Simulation summary

zinc monoxide (ZnO), niobium substitutional on zinc (Nb(Zn)), charge +3, no free-carrier scattering, averaged over directions
functional: HSE06 (partly with r2SCAN force constants) + T-matrix and Boltzmann transport
remark: the same calculation in r2SCAN missed its lab check on dopants that give free carriers; the defect's scattering is probably a little low; the change in the bonds probably reaches beyond the atoms calculated
threshold defect concentration (10% decrease in lattice thermal conductivity κ_lat, 300 K): 6.3e+18 cm^-3
threshold defect concentration (50% decrease in lattice thermal conductivity κ_lat, 300 K): 1.1e+20 cm^-3

a polycrystalline fcc Rh interconnect line with a 1 nm nonconducting liner, trench twice as deep as wide, 295 K, diffuse walls, grain length three times the conductor's width
functional: LAK + a Boltzmann-Landauer line model
remark: not checked against measurements; some of the line model's inputs missed their lab checks; the functionals differ widely on the bulk resistivity
unit-length resistance of the line at a trench width of 12 nm: 412 Ω/μm

wurtzite-type GaN with magnesium substituted on 25% and hafnium on 25% of the cation sites, stress-free, one quasi-random Ga24Mg12Hf12N48 cell
functional: r2SCAN+rVV10
remark: this method missed its lab check
high-frequency relative permittivity ε∞ perpendicular to c: 5.57
electronic contribution-only relative permittivity ε∞,33, 3 ∥ c: 5.79

aluminium (Al)
functional: PBEsol
remark: not checked against measurements
ρ₀λ product (constant mean free path approximation): 5.04 ×10⁻¹⁶ Ω m²

InGaZnO4 (P2/m), Mn on Ga's site, with its cations ordered, net spin 3 μB at charge +1 and 4 μB at charge 0
functional: DD-r2SCAN
remark: such values missed their lab check
emission FWHM at 0 K for electron capture in charge state +1: 0.58 eV

Si0.5Ge0.5(100)-(2×1), with one H on each dimer atom, after replacing 4.9 H per nm² by F, 1.23 nm² cell
functional: r2SCAN+rVV10
remark: a rebuilt layer, which a real surface needn't reach; from a provisional projection; one random arrangement of the alloy
ICOHP before modification, averaged over the intact back bonds to the Ge and Si neighbors of surface Si that goes on to bind 1 added F: -5.34 eV
bond-averaged ICOHP after surface treatment for the surviving backbonds to Ge and Si of a surface Si atom with 1 newly attached F: -5.09 eV

tBuCOOH adsorbed on amorphous SiO2 with 4.1 Si-CH3 per nm², coverage 0.69 per nm², intact
functional: r2SCAN+rVV10
remark: not checked against measurements; one small patch, and a learned potential made the glass; at best metastable, as a reacted form is lower in r2SCAN+rVV10
energy of adsorption, negative when adsorption is favorable: -0.60 eV

gaseous RuCl2(OH), name: dichloro(hydroxo)ruthenium
functional: PBE0-D3(BJ)//ωB97X-D3(BJ)
remark: not checked against measurements; a ground state's spin is unsure
IE_v: 9.42 eV
adiabatic ionization energy (AIE): 9.09 eV
vertical electron affinity (VEA): 2.43 eV
adiabatic electron affinity: 2.85 eV

electron-induced loss of a singly charged hydrogen cation from gas-phase NiHCl leaving neutral NiCl and 2 free electrons
functional: PBE0-D3(BJ)//ωB97X-D3(BJ)
remark: not checked against measurements
Eth (thermochemical, 0 K): 16.04 eV

hydroxylated monoclinic ZrO2(-111) with 4.5 bridging OH nm⁻², reaction O-H* + Ru(EtCp)2 → O-Ru(EtCp)* + EtCpH (Ru(EtCp)2 = bis(ethylcyclopentadienyl)ruthenium) at a full inhibitor layer of (dimethylamino)trimethylsilane (bound by SiMe3(NMe2) + H* → SiC3H9* + C2H7N; 3.0 per nm²), 1.33 nm² cell, gas at 10 Pa
functional: transition-state theory on rev-vdW-DF2//r2SCAN+rVV10
remark: not checked against measurements; from a constrained structure, not a true saddle; with estimated vibrations
Arrhenius activation energy of the reaction from the adsorbed state at 250 °C: 5.91 eV
log10 of the surface reaction rate constant relative to the adsorbed state, k in s⁻¹, T = 250 °C: -44.5
log10 of the fraction of impinging molecules that react at 250 °C: -58.9

Si2N2O (Cmc21), N on O's site next to a vacancy of O, charge +1, atom: N with 3 Si at 1.65 to 1.76 Å, 2.7 Å from the defect
functional: HSE06 ΔSCF on r2SCAN geometries
remark: such values missed their lab check
EB(N 1s) − EB(N 1s, perfect crystal): 1.43 eV

W(110) + 3.5 Cl nm⁻² (terrace), etch step *WCl3 + *Cl → WCl4(g) (the W is an adatom, and takes Cl from the terrace), 1.13 nm² cell
functional: r2SCAN+rVV10
W-Cl separation at the saddle point (bond formed in the reaction): 2.83 angstrom
length of the shortest of 3 scissile W-Cl bonds in the transition-state geometry: 2.61 angstrom
W–Cl separation at the saddle point (longest of 3 bonds broken in the reaction): 4.52 angstrom
lower bound on the magnitude of the transition-state imaginary frequency: 94 cm^-1

gaseous Zr(MeCp)⁻, triplet, anion of: (methylcyclopentadienyl)zirconium
functional: PBE0-D3(BJ)//ωB97X-D3(BJ)
remark: the singlet is spin-contaminated, so the true gap is probably about twice this
singlet energy relative to the triplet (without ZPE): 0.36 eV

amorphous oxide with a metal composition of In:Ga:Zn = 2:1:1, Ga atom (bonded to 4 O; 2.41 Å from the defect) at interstitial H (charge +1; as a hydroxyl; nearest metals Ga at 2.4 Å, In at 2.5 Å, Zn at 2.6 Å, In at 2.6 Å and Zn at 3.0 Å)
functional: r²SCAN
remark: such values missed their lab check; a learned potential made the glass
C_Q (e²qQ/h) of ⁷¹Ga: 10.7 MHz
asymmetry ηQ of the quadrupole coupling tensor: 0.54

reaction SiH2Cl2* → SiHCl2* + H* on Si-terminated ZrSi2(021) (axes c < a < b)
functional: RPBE//rev-vdW-DF2
apparent activation barrier, referenced to the gas-phase reactant: 0.36 eV

rutile SnO2 (P42/mnm), N on O's site, charge -1, no free-carrier scattering, 1e20 defects/cm³, averaged over directions
functional: PBEsol (partly with r2SCAN force constants) + T-matrix and Boltzmann transport
remark: the same calculation in r2SCAN missed its lab check on dopants that give free carriers; the defect's scattering is probably a little low
200 K lattice thermal conductivity: 58.7 W/m·K
400 K lattice thermal conductivity: 25.8 W/m·K
600 K lattice thermal conductivity: 16.4 W/m·K